Simulation summary

An Ir substitutional on Ta (13-fold site) in Ta2Se [P4/nmm] (1/16 substitution) was studied in HSE06+D3(BJ), where its density of states within about 0.4 eV of the Fermi level equals 0.408 states/eV per atom.

Within LDA, D019 Ir3W [P63/mmc] is found to have a density of states within about 0.4 eV of the Fermi level of 0.577 states/eV per atom.

A neutral Si vacancy (next to 4 Hf, 1 Nb and 4 Si) in HfTiNbSi6 [Cm] (36-atom cell) was studied in r2SCAN+SOC, where its density of states within about 0.4 eV of the Fermi level equals 0.579 states/eV per atom.

CuRh2Nb [P4/mmm] was studied in PBEsol, where its density of states within about 0.4 eV of the Fermi level equals 0.333 states/eV per atom.

Mn4Al13Si4 [I-4m2] was studied in PBEsol, where its density of states within about 0.4 eV of the Fermi level equals 0.453 states/eV per atom, its spin polarisation near the Fermi level equals 5.58 % and its largest spin moment on one atom equals 0.348 μB.

Within N12, a Ge substitutional on Sb (site 1 of 2) in Sr8Sb5Te [I-4] (1/10 substitution) is found to have a density of states within about 0.4 eV of the Fermi level of 0.512 states/eV per atom.

Within HSE06, Cd substituting for In in Rh7In [Fm-3m] (1 in 4) is found to have a density of states within about 0.4 eV of the Fermi level of 0.697 states/eV per atom.

Fe4CoPtNi2 [Pmm2] was studied in r2SCAN, where its density of states within about 0.4 eV of the Fermi level equals 0.705 states/eV per atom, its spin polarisation near the Fermi level equals -64.17 % and its largest spin moment on one atom equals 3.159 μB.

Within PBEsol, neutral Li in an interstitial position in WRaF6 [R-3m] (24-atom supercell) (remark: doubtful: it relaxed to a cell whose proportions differ from the given one's by over 8%) is found to have a density of states within about 0.4 eV of the Fermi level of 1.001 states/eV per atom.

Within r2SCAN+D3(BJ)-ATM, a neutral vacancy on the Ag sublattice (site 6 of 6) in Sn3CuAg11Sb [Pmm2] (32-atom supercell) is found to have a density of states within about 0.4 eV of the Fermi level of 0.272 states/eV per atom.

Within HSE06+D3(BJ), VMo3Se8 [Pmm2] is found to have a density of states within about 0.4 eV of the Fermi level of 0.193 states/eV per atom.

Within OFR2, MnV10 [C2/m] is found to have a density of states within about 0.4 eV of the Fermi level of 1.423 states/eV per atom.

Zn4Cu3Ru [P4/mmm] was studied in PBEsol, where its density of states within about 0.4 eV of the Fermi level equals 0.378 states/eV per atom.

A Mo substitutional on Hf (3-fold site) in Hf3C2Si [P63/mmc] (1/18 substitution) was studied in HSE06, where its density of states within about 0.4 eV of the Fermi level equals 0.238 states/eV per atom.

Within PBEsol, Mo substituting for Nb in NbRu2Al [Fm-3m] (1 in 8) is found to have a density of states within about 0.4 eV of the Fermi level of 0.214 states/eV per atom.

A vanadium substitutional on Pt in PtTe [R-3m] (1/14 substitution) was studied in optB88-vdW, where its density of states within about 0.4 eV of the Fermi level equals 0.496 states/eV per atom.

Within HSE06, a Ga substitutional on Al in Al3NiIr2Ti3 [P-62m] (1/9 substitution) is found to have a density of states within about 0.4 eV of the Fermi level of 0.153 states/eV per atom.

S substituting for Te (4-fold site) in Sc3Te4 [Pbam] (1 in 16) was studied in HSE06, where its density of states within about 0.4 eV of the Fermi level equals 0.273 states/eV per atom.

A neutral Ni vacancy (site 1 of 5) in CrNi14Ga [P4/mmm] (32-atom cell) was studied in PBEsol, where its density of states within about 0.4 eV of the Fermi level equals 1.381 states/eV per atom, its spin polarisation near the Fermi level equals -30.60 %, its net spin moment of the cell equals 10.38 μB and its largest spin moment on one atom equals 0.761 μB.

Within PBEsol, a neutral Y self-interstitial in Y4SbAsSe2 [P2/m] (32-atom supercell) is found to have a density of states within about 0.4 eV of the Fermi level of 0.419 states/eV per atom.

A C substitutional on B in Rh9La3B2Ge [P-3m1] (x_C = 25%) was studied in SCAN, where its density of states within about 0.4 eV of the Fermi level equals 0.491 states/eV per atom.

A neutral Pt-on-Sn antisite in ScRuPtSn [I-4m2] (32-atom cell) was studied in HSE06, where its density of states within about 0.4 eV of the Fermi level equals 0.272 states/eV per atom.

A neutral Co vacancy (next to 5 Co, 4 Mo and 3 W) in NbW2Mo3Co7 [R3m] (52-atom cell) was studied in PBEsol, where its density of states within about 0.4 eV of the Fermi level equals 1.193 states/eV per atom, its spin polarisation near the Fermi level equals -4.23 %, its net spin moment of the cell equals 5.975 μB and its largest spin moment on one atom equals 1.086 μB.

Within rev-vdW-DF2, As substituting for Si in Pt3Si [C2/m] (1 in 8) is found to have a density of states within about 0.4 eV of the Fermi level of 0.352 states/eV per atom.